First-principles data

Task: estimate the r2SCAN result for the orthorhombic Mn2ScBC(100) surface (space group Cmcm, no. 63) (top layer Mn2ScBC, then Mn2ScBC).
Answer: vacuum work function 3.8 eV

Q: What does r2SCAN give for the L12 AgPt3(110) surface (top layer 2 Pt, then PtAg)?
A: The vacuum work function is 5.1 eV.

Q: What does r2SCAN give for the rhombohedral Y2NS(10-11) surface (space group R-3m, no. 166) (top layer half a plane of Y, then S)?
A: The vacuum work function is 3.0 eV.

Task: estimate the r2SCAN result for the (001) surface of SnRuS (space group P21/c) (ending in Sn over S).
Answer: vacuum work function 4.6 eV

Q: What does r2SCAN give for the orthorhombic ZnSc2Y(011) surface (space group Immm, no. 71) (top layer half a plane of Y, then Sc)?
A: The vacuum work function is 3.2 eV.

Task: estimate the r2SCAN result for the monoclinic Ni2Fe(100) surface (space group C2/m, no. 12) (top layer FeNi, then 2 Ni).
Answer: vacuum work function 4.1 eV

Task: estimate the r2SCAN result for the cubic GaY3C(210) surface (space group Pm-3m, no. 221) (top layer Y2C, then YGa).
Answer: vacuum work function 2.8 eV

Task: estimate the r2SCAN result for the (10-11) surface of VFe4AlSi2 (space group R-3m) (ending in half a plane of Al over Fe).
Answer: vacuum work function 4.3 eV

Q: What does r2SCAN give for the hexagonal Ga3Pd2La(10-11) surface (space group P6/mmm, no. 191) (top layer LaGa2, then Pd)?
A: The vacuum work function is 3.4 eV.

Q: What does r2SCAN give for the (01-12) surface of Sr3Ag2 (space group R-3) (ending in Ag over Sr)?
A: The vacuum work function is 3.0 eV.

Task: estimate the r2SCAN+rVV10 result for the orthorhombic SnHgSe(111) surface (space group Cmme, no. 67) (top layer half a plane of Hg, then Sn).
Answer: vacuum work function 4.0 eV

Task: estimate the r2SCAN result for the (100) surface of Rh2MoO6 (space group P42/mnm) (ending in 3 O over Rh2Mo).
Answer: vacuum work function 6.0 eV